Within r²SCAN+rVV10 with HSE06 band edges, SnO2(100) contacted by Pd4Se(100) (remark: this method failed a lab check: a barrier's change between two metals on one substrate) is found to have an electron barrier of 0.0974 eV and a hole barrier of 2.76 eV.

Within r²SCAN+rVV10 with HSE06 band edges, monoclinic HfO2(111) contacted by ZrTe3(101), fit 2 (remark: this method failed a lab check: a barrier's change between two metals on one substrate) is found to have an electron barrier of 2.11 eV and a hole barrier of 3.56 eV.

Within r²SCAN with HSE06 band edges, Cu on Si(111) is found to have an electron barrier of 0.709 eV and a hole barrier of 0.410 eV. As measured, Cu on Si has a Schottky barrier for electrons of 0.61 eV (single crystal, (100) face, 290 K, collector diode of spin-valve transistor) and a Schottky barrier for holes of 0.46 eV (300 K).

Within r²SCAN+rVV10 with HSE06 band edges, Nb(110)/orthorhombic perovskite-type NaTaO3(001) is found to have an electron barrier of 0.0640 eV.

Within r²SCAN+rVV10 with HSE06 band edges, MgO(100) contacted by Ti2GaN(0001) (remark: this method failed a lab check: a barrier's change between two metals on one substrate) is found to have an electron barrier of 2.54 eV and a hole barrier of 4.16 eV.

Within r²SCAN+rVV10 with HSE06 band edges, Fm-3m Au(111) on Ia-3 Y2O3(110) (remark: this method failed a lab check: a barrier's change between two metals on one substrate) is found to have an electron barrier of 3.27 eV and a hole barrier of 2.41 eV.

Within r²SCAN+rVV10 with HSE06 band edges, RbO(011) contacted by In(101) (remark: this method failed a lab check: a barrier's change between two metals on one substrate) is found to have an electron barrier of 2.65 eV and a hole barrier of 0.851 eV.

MgO(100) contacted by Al(100) was studied in r²SCAN+rVV10 with HSE06 band edges (remark: this method failed a lab check: a barrier's change between two metals on one substrate), where its electron barrier equals 3.49 eV and its hole barrier equals 3.21 eV.

Within r²SCAN+rVV10 with HSE06 band edges, Fm-3m Co2FeAl(111) on Fm-3m CaF2(111) (remark: this method failed a lab check: a barrier's change between two metals on one substrate) is found to have an electron barrier of 2.23 eV and a hole barrier of 7.27 eV.

Within r²SCAN with HSE06 band edges, Sc3Si5 on ZnTe(110) (remark: this method failed a lab check: a barrier's change between two contacts on one III–V crystal; this method failed a lab check: a barrier's change between two nitrides or other such compounds on Si or Ge) is found to have an electron barrier of 0.965 eV and a hole barrier of 0.994 eV.

Within r²SCAN+rVV10 with HSE06 band edges, MoTe2 monolayer in contact with TiS2 (remark: this method failed a lab check: a barrier's change between two contacts, against spectra) is found to have an electron barrier of 1.38 eV and a hole barrier of 0.000582 eV.

Within r²SCAN+rVV10 with HSE06 band edges, Ge(100) contacted by TiC(100) (remark: this method failed a lab check: a barrier's change between two metals on one substrate) is found to have an electron barrier of 0.492 eV and a hole barrier of 0.179 eV.